Computed values

Ga8Te3Se3S2 (space group Cm), +3% uniaxial strain along [010]
functional: SevenNet-0+D3(BJ) (machine-learned potential)
strain energy: 3.759 meV/atom
uniaxial stress (tension positive): 1.519 GPa

BaCaTi2O6 (space group P4/mmm), +4.5% shear strain between [110] and [001]
functional: CHGNet 0.3.0 (machine-learned potential)
strain energy: 5.200 meV/atom
tangential stress: 3.107 GPa

SrPbTi2O6 (space group P4/mmm), -1% biaxial strain in the (001) plane
functional: DFT (r2SCAN)
strain energy: 3.045 meV/atom
average in-plane stress (σxx + σyy)/2 (tensile > 0): -3.885 GPa

Co3Al2GeO8 (space group Imm2), -1.5% uniaxial strain along [100]
functional: rigid-ion Morse (force field)
strain energy: 1.513 meV/atom
uniaxial stress (tension positive): -3.323 GPa